First-principles data

Compound	Space group	System	Theory	Remark	Result
tetragonal Al3Ni2Co	P4/mmm, No. 123	-	optPBE-vdW	-	DOS within ~0.4 eV of EF 0.481 states/eV per atom; spin polarization ratio near the Fermi energy 6.47 %; highest spin magnetic moment among all atomic sites 0.326 μ_B
monoclinic Sr4O3F2	C2/m, No. 12	-	PBEsol	doubtful	harmonic average of the effective mass of holes over crystal directions 2.054 m0
tetragonal SnNiSrGe2	I4mm, No. 107	neutral V(Sr) center, 25-atom cell	r²SCAN	-	DOS within ~0.4 eV of EF 0.388 states/eV per atom
rhombohedral NiMnF6	R-3, No. 148	Sn(Mn) center, 1 in 4	PBEsol	-	ΔE_sub -0.42 eV
Ti3W3Al2	R32	-	BLYP	-	DOS within ~0.4 eV of EF 1.074 states/eV per atom
chalcopyrite InAgS2	-	Hg(In) center, 1 in 10	LDA	doubtful: it includes the strain energy of another functional's geometry	ΔE_sub 1.64 eV
monoclinic TiAg2Cu2Te4	C2, No. 5	-	PBEsol	-	calculated bandgap energy 0.93 eV
monoclinic In2Al3Y3N8	P2/m, No. 10	-	optB88-vdW	-	harmonic average of the effective mass of holes over crystal directions 0.673 m0
orthorhombic AuPt3La4	Pmm2, No. 25	neutral V(La) center (next to 2 Au and 5 Pt), 32-atom cell	r²SCAN	-	average nearest-neighbor outward relaxation at the defect site 0.131 Å; greatest distance moved by any host atom 0.265 Å
rhombohedral Mo3Se3I	R-3, No. 148	neutral Se(I) center, 28-atom cell	BEEF-vdW	-	DOS within ~0.4 eV of EF 0.553 states/eV per atom
BaPb4Te5	Immm	-	PET-OMat-S (machine-learned potential)	-	enthalpy of formation -0.67 eV per atom
hexagonal In2Rh3Y3	P63/mcm, No. 193	-	r²SCAN	-	unit-cell edge length a 8.158 Å; unit cell dimension c 5.883 Å
trigonal Al2Ga4NP5	P3m1, No. 156	neutral V(Al) center (site 2 of 2), 36-atom cell	PBEsol	-	average nearest-neighbor outward relaxation at the defect site -0.239 Å; greatest distance moved by any host atom 0.310 Å
Ta3Nb3S8	Pm	-	r²SCAN	-	atomic volume 19.3 Å3/atom
B2 PdAl	Pm-3m	-	LAK	-	atomic volume 14.8 Å3/atom
tetragonal Bi2SnZn	I-42d, No. 122	Sc(Sn) center, 1 in 8	r²SCAN	-	ΔE_sub -0.30 eV
cubic BN	-	Ga(B) center, 1 in 27	PBEsol	-	ΔE_sub 4.82 eV
FePt4Ni4	I4/mmm	(100) surface, 7.8 Å film	r²SCAN+rVV10	-	electron work function 4.79 eV
trigonal Sn3In3Au3Pd	P3m1, No. 156	(11-20) slab, 4.4 Å film	PET-OMat-S (machine-learned potential)	-	surface formation energy 0.55 J/m2
TlSe-type In0.5Ga0.5Te	-	Ge(Te) center, 1 in 16	HSE06	-	calculated E_LUMO − E_HOMO 0.074 eV
tetragonal Pd6VSb	P4/mmm, No. 123	neutral Vac(Pd) center (next to 8 Pd and 4 Sb), 32-atom cell	HSE06	-	DOS within ~0.4 eV of EF 0.359 states/eV per atom; spin polarization ratio near the Fermi energy 27.57 %; total magnetization of the cell 8.097 μ_B; highest spin magnetic moment among all atomic sites 2.019 μ_B
orthorhombic AlIn2NP2	Imm2, No. 44	(010) slab, 5.9 Å film	r²SCAN	-	mean nearest-neighbour distance 2.248 Å; slab thickness d between the centres of the outermost atoms 4.634 Å; minimum distance between any two atoms 1.951 Å
orthorhombic Cr3V	Cmcm, No. 63	-	r²SCAN	-	unit-cell edge length a 5.721 Å; b-axis length 8.090 Å; unit cell dimension c 4.050 Å; density 7.333 g/cm^3; mean nearest-neighbour distance 2.470 Å; minimum distance between any two atoms 2.470 Å
monoclinic Pb4O2SBr2	C2/m, No. 12	atomically thin sheet, 2 layers	r²SCAN+rVV10	-	calculated Eg^dir 2.365 eV
monoclinic NiPdCo	C2/m, No. 12	(100) slab, 5.3 Å film	r²SCAN	-	DOS within ~0.2 eV of EF 0.889 states/eV per atom; spin polarization ratio near the Fermi energy -70.38 %; highest spin magnetic moment among all atomic sites 2.156 μ_B
monoclinic VTe2	C2/m	-	r²SCAN+D3(BJ)	doubtful	enthalpy of formation -0.44 eV per atom
cubic InLa7	Fm-3m, No. 225	Pb(In) center, 1 in 4	optB88-vdW	-	DOS within ~0.4 eV of EF 1.533 states/eV per atom
LiScI4	C2/m	sheet, 2 layers	MS2	doubtful	effective mass of electrons 0.83 m0
SrMgPd2Ga	I-4m2	Zn substituting for Ga, 1 in 5	HSE06	-	DOS within ~0.4 eV of EF 0.379 states/eV per atom
trigonal TiTa2SiC4	P3m1, No. 156	(11-20) slab, 8.2 Å film	PBEsol	-	DOS within ~0.2 eV of EF 0.459 states/eV per atom
Y3Sc3RhPbSi	P-6	-	PET-OMAD-S (machine-learned potential)	-	K0 69 GPa
hexagonal Sn2Sc6Si	P-62m, No. 189	(10-10) slab, 13.3 Å film	LDA	-	electron work function 3.77 eV